Simulation summary

PbTeS11 (P1) by DFT-PBE -> E_f -0.02 eV per atom
BaSi2S5 (P-421c) by DFT-r2SCAN -> calculated band-gap energy 3.67 eV
SrLuCuTe3 (Cmcm) by DFT-PBE -> E_f -1.15 eV per atom
La2AuGe3 (P6/mmm), spin polarization neglected by DFT-PBE -> cell volume per atom 24.0 Å^3/atom
Mn4Rh (I4/m) by DFT-PBE -> density 8.64 g/cc, E_hull (compound itself excluded from the hull) 53 meV atom⁻¹, atomization energy per atom 4.32 eV per atom, density of states at the Fermi level 0.72 per eV per atom
BaBeAsH (P4/nmm), spin polarization neglected by DFT-PBE -> density 4.76 g/cc, atomization energy per atom 3.30 eV per atom
RbCoO2 (C222) by r2SCAN+U -> E_f -1.30 eV per atom
Tl4Cu2Fe4O9 (P-1), transition: Néel by PBE+U linear response -> Weiss temperature from linear-response exchange parameters -1087 K, width of the magnon spectrum calculated by linear response 143 meV, spin-wave speed c from linear-response exchange parameters 35.0 km/s
Cs3SbS3 (R3c) by HSEsol -> net magnetization 0.00 μB per atom
FeV2O4 (I41/amd) by DFT-r2SCAN -> maximum local magnetic moment 3.47 μ_B, saturation magnetization 0.00 T, magnitude of the spin polarization at the Fermi level 100 %, ferromagnetic stabilization energy relative to the lowest competing magnetic order -148 meV per magnetic atom; vs experiment: FeV2O4 (spinel, Fd-3m): saturation moment per atom 0.279 μB (4.2 K)
CrV3AsSe3 (P3m1) by DFT-r2SCAN -> density 5.95 g/cc, atomization energy per atom 4.35 eV per atom
RbBiIn2O6 (P63/m) by DFT-r2SCAN -> cell volume per atom 18.9 Å^3/atom
Rb2PdI6 (Fm-3m) by DFT-r2SCAN -> E_f -0.89 eV per atom
LiRuWO6 (P-421m) by r2SCAN+U -> density 6.62 g/cc
CsLu3O5 (Pnma) by r2SCANh -> net magnetization 0.00 μB per atom
CsBH4S4 (Cc) by DFT-HSE06 -> calculated band-gap energy 5.08 eV
KNa2Cu3As2 (R-3m) by DFT-PBE -> density 4.13 g/cc, E_hull (compound itself excluded from the hull) -26 meV atom⁻¹, atomization energy per atom 2.78 eV per atom
In2Te3 (P21) by DFT-HSE06 -> calculated minimum vertical gap between the valence and conduction bands 1.89 eV; vs experiment: In2Te3 (F-43m): smallest direct gap 1.14 eV (298 K)
ThRhH6 (P-6) by DFT-r2SCAN -> E_f -0.31 eV per atom
CsLa2I5 (I4/mcm), compare: mixture by DFT-PBEsol -> V0 (PBEsol) 38.42 Å^3/atom, E_form at the PBEsol level -1.435 eV per atom
Li3Mn7Cu3P7 (Cm) by DFT-r2SCAN -> density 4.26 g/cc, atomization energy per atom 3.67 eV per atom, density of states at the Fermi level 0.208 per eV per atom
antiperovskite Mn3CuN (Pm-3m), (111) slab by DFT-r2SCAN -> WF 4.64 eV
NbI2Br3 (Pmmn) by HSE06+D3 -> calculated minimum vertical gap between the valence and conduction bands 2.39 eV, density 4.25 g/cc, E_hull (compound itself excluded from the hull) 78 meV atom⁻¹
Ti4CoBi2 (I4/mcm) by DFT-r2SCAN -> calculated band-gap energy 0.00 eV
CrTh2VS6 (P21/c) by DFT-r2SCAN -> largest altermagnetic splitting between spin-up and spin-down bands 0.23 eV, average AM spin splitting 0.033 eV, energy by which the lowest altermagnetic ordering is favored over its best non-AM competitor 0.3 meV per magnetic atom
ThSb2 (P4/nmm) by r2SCAN+rVV10 -> bulk modulus B 80 GPa
KUWO6 (P4/nmm) by r2SCAN+U -> net magnetization 0.00 μB per atom
SrI2 (Pca21) by r2SCAN+rVV10 -> net magnetization 0.00 μB per atom
RhSCl (P-3m1) by r2SCAN+rVV10 -> net magnetization 0.00 μB per atom
RbCa2BrCl4 (I4/mcm) by r2SCAN+rVV10 -> E_f -2.56 eV per atom
Tl2SiS3 (P-1) by rev-vdW-DF2 -> density 5.60 g/cc, E_hull (compound itself excluded from the hull) -13 meV atom⁻¹; vs experiment: density 5.57 g/cm³ (triclinic, calculated from lattice parameters, X-ray)
AgBiSeBr2 (C2/m) by HSE06+D3 -> calculated minimum vertical gap between the valence and conduction bands 2.23 eV, calculated energy gap including spin-orbit interaction 1.53 eV, density 6.89 g/cc, E_hull (compound itself excluded from the hull) 18 meV atom⁻¹